| Formula | Space group | Case | Functional | Result |
|---|---|---|---|---|
| As<sub>2</sub>Te<sub>2</sub>S | R-3m | Na<sub>i</sub> | the study of a defect (r2SCAN+rVV10, against HSE06's band edges) | mid-gap defect formation energy in the most favourable chemical-potential limit 1.42 eV; interstitial formation energy at mid-gap (elemental reference) -0.82 eV |
| pyrite-type GeN<sub>2</sub> | Pa-3 | vanadium substitutional on Ge | the study of a defect (r2SCAN, against HSE06's band edges) | mid-gap defect formation energy in the most favourable chemical-potential limit 0.08 eV |
| stannite Cu2ZnGeS4 | I-42m | Ni on Cu's site | the study of a defect (r2SCAN, against HSE06's band edges) | mid-gap defect formation energy in the most favourable chemical-potential limit 0.63 eV |
| Au<sub>2</sub>(SeO<sub>3</sub>)<sub>2</sub>(SeO<sub>4</sub>) | Cmc2<sub>1</sub> | C<sub>O</sub> | the study of a defect (r2SCAN+rVV10, against HSE06's band edges) | mid-gap defect formation energy in the most favourable chemical-potential limit 4.87 eV |
| Zn2Ti3O8 | P63mc | La on Ti's site | the study of a defect (r2SCAN, against HSE06's band edges) | mid-gap defect formation energy in the most favourable chemical-potential limit 2.84 eV |
| Cd2Sn2Sb3As | C2 | interstitial C | the study of a defect (r2SCAN+rVV10, against HSE06's band edges) | mid-gap defect formation energy in the most favourable chemical-potential limit 4.27 eV; interstitial formation energy at mid-gap (elemental reference) 4.27 eV |
| Ca<sub>3</sub>MoO<sub>6</sub> | R-3 | Al<sub>i</sub> | the study of a defect (r2SCAN, against HSE06's band edges) | mid-gap defect formation energy in the most favourable chemical-potential limit -1.03 eV; interstitial formation energy at mid-gap (elemental reference) -4.58 eV |
| PZO | Pbam | Zn<sub>Pb</sub> | the study of a defect (r2SCAN, against HSE06's band edges, with one trapped carrier's self-interaction removed) | mid-gap defect formation energy in the most favourable chemical-potential limit 1.29 eV |
| Ag<sub>6</sub>SiO<sub>4</sub>(SO<sub>4</sub>) | I4<sub>1</sub>/amd | Al<sub>Si</sub> | the study of a defect (r2SCAN, against HSE06's band edges) | mid-gap defect formation energy in the most favourable chemical-potential limit 1.16 eV |
| Sr3Ga2O6 | I4/mmm | interstitial Zn | the study of a defect (r2SCAN, against HSE06's band edges) | mid-gap defect formation energy in the most favourable chemical-potential limit 1.12 eV; interstitial formation energy at mid-gap (elemental reference) 1.09 eV |
| ZnIn2SnAs4 | I-42m | interstitial Cl | the study of a defect (r2SCAN+rVV10, against HSE06's band edges) | mid-gap defect formation energy in the most favourable chemical-potential limit 2.47 eV; interstitial formation energy at mid-gap (elemental reference) 0.73 eV |
| In<sub>2</sub>GeI<sub>8</sub> | C2/m | Zn<sub>In</sub> | the study of a defect (r2SCAN+rVV10, against HSE06's band edges, with one trapped carrier's self-interaction removed) | mid-gap defect formation energy in the most favourable chemical-potential limit 0.38 eV |
| Mg<sub>2</sub>CdZn<sub>2</sub>Te<sub>5</sub> | I-4m2 | Au<sub>Zn</sub> | the study of a defect (r2SCAN+rVV10, against HSE06's band edges, with one trapped carrier's self-interaction removed) | mid-gap defect formation energy in the most favourable chemical-potential limit 0.43 eV; formation energy of the defect on its preferred site (Fermi level at midgap, most favourable chemical potentials) 0.43 eV |
| zirconium(IV) nitride | Pnma | N<sub>i</sub> | the study of a defect (r2SCAN, against HSE06's band edges) | mid-gap defect formation energy in the most favourable chemical-potential limit 3.55 eV; interstitial formation energy at mid-gap (elemental reference) 2.76 eV |
| calcium thiogallate | P2<sub>1</sub>/c | Mg<sub>Ga</sub> | the study of a defect (r2SCAN, against HSE06's band edges, with one trapped carrier's self-interaction removed) | mid-gap defect formation energy in the most favourable chemical-potential limit 0.30 eV |
| Mg<sub>2</sub>ZnO<sub>3</sub> | P-3m1 | Ni<sub>i</sub> | the study of a defect (r2SCAN, against HSE06's band edges) | mid-gap defect formation energy in the most favourable chemical-potential limit 4.17 eV; interstitial formation energy at mid-gap (elemental reference) 4.17 eV |